Q: What does HSE06 give for an O vacancy decorated with 2 H atoms in the interfacial region of Si₄O₅N₂ on Si(001) (0.3 Å into the amorphous Si4O5N2 from interface 1) (remark: one site in one model; its depth differs with its charge)?
A: The largest atomic Hirshfeld spin population, on Si, charge state +1 is 0.54 Bohr magnetons.